First-principles data

formula, space group, method, formation energy [eV atom⁻¹]
CsRbCa2As2, P4mm, PBEsol, -0.9
ZrGe2, Fddd, LDA, -0.6
ordered Ta0.5Nb0.5GeSi, Amm2, LDA, -0.4
Nb2VS3, R32, TM, -1.0
Mg4CdZnO6, P-3m1, PBEsol, -2.3
CsYZnSe3, Cmcm, r2SCAN, -1.7
Ir6Zn3ZrAl2, Immm, PET-OMat-S (machine-learned potential), -0.6
LaAs2O4I, P4/mmm, PBEsol, -1.7
HfScPdAu3, Imm2, HSE06, -0.9
Ru4Zn2AlGe, P4/mmm, r2SCAN, -0.2
ordered ZnS0.75Te0.125Se0.125, Pm, PBEsol, -0.7
Na2BaSnCl6, R3, r2SCAN, -2.0